First-principles data

gaseous SiH4 (name: silane) was studied in PBE0-D3(BJ)//ωB97X-D3(BJ) (remark: not checked against measurements), where its adiabatic ionization energy (the cation is rearranged) equals 10.78 eV. gaseous CuF2 (name: copper difluoride) was studied in PBE0-D3(BJ)//ωB97X-D3(BJ) (remark: not checked against measurements; a ground state's spin is unsure), where its adiabatic ionization energy equals 12.77 eV.